formula & symmetry & system & method & remark & result \\
\hline
amorphous In-Zn-O with In:Zn = 1:1 & - & O atom (bonded to 2 In and 1 Zn; to 3 In and 1 Zn without the defect; 3.63 Å from the defect) at an O vacancy holding one H (charge -1; as H on metal; the missing O was bonded to 2 In and 1 Zn; nearest metals In at 1.6 Å, In at 1.8 Å, Zn at 2.3 Å, In at 3.2 Å and In at 3.3 Å) & r2SCAN meta-GGA & not checked against measurements; a learned potential made the glass; the structure isn't a minimum in HSE06; it may ionize in a larger cell; metals trap two of the electrons, and in HSE06 such forms are almost never as stable as charge +1; without the cell's charged background, about 0.2 eV higher per unit of positive charge; with the core hole its sign may differ & initial-state O 1s core-level binding energy shift relative to the O average in the defect-free film -0.27 eV; initial-state chemical shift of the O 1s XPS binding energy from the same atom's defect-free value -0.13 eV \\
initially bare InP(110), after adsorbing 0.7 HBr per nm² & - & 1.47 nm² cell & r2SCAN+rVV10 & - & average Bader charge on added Br atoms coordinated to 1 In -0.58 e; mean Br-In bond length for added Br bonded to 1 In 2.518 Å \\
gaseous Pd(CO)2 & - & name: dicarbonylpalladium & ωB97X-D3(BJ) & - & center–ligand internuclear distance R(Pd–C) 1.946 Å; C–Pd–C angle 166 ° \\
Ta5N6 & P63/mcm & - & PBEsol on r2SCAN geometries & - & formation enthalpy -1.31 eV per atom \\
the reaction CH2C(CH)OH* → CH2C(CH)O* + H* on Ru(10-15) & - & - & rev-vdW-DF2 & this method missed its lab check & activation barrier relative to the adsorbed reactant 0.39 eV \\
bare (110) face of RuAl & - & F atom (bonded to Al and Ru of the surface; one of 3 alike) of reacted hexafluorobutadiene (split into 3 × F (on Al and Ru) and C4F3 (on Al and Ru)), θ = 1.00 nm⁻² & PBEsol ΔSCF on r2SCAN+rVV10 geometries & its lab check passed, but had no case like this; other products may be lower & F 1s binding energy (referenced to the Fermi level, calibrated to one measured line) 684.26 eV \\
HfO2 (hafnium dioxide) & Pca21 & C_i, chemical potentials referenced to the elemental phases & rev-vdW-DF2 with HSE06 band edges & a lower state may be missing; not checked against measurements & formation energy with the Fermi level at midgap 5.77 eV; q minimizing the formation energy E_f(q) at EF = Eg/2 above the VBM 2 e \\
gas-phase reaction Ni(C2H4)(CO)3 → Ni(C2H4)(CO)2 + CO & - & - & a collision-limit estimate on ωB97M-V//PBE0-D3(BJ) & not checked against measurements; unsure, as CCSD(T) disagrees & upper-bound log10 k(p→∞) at 200 °C, with k in s⁻¹ 11.3; upper-bound log10 k(p→∞) at 300 °C, with k in s⁻¹ 12.3; upper-bound log10 k(p→∞) at 400 °C, with k in s⁻¹ 13.1 \\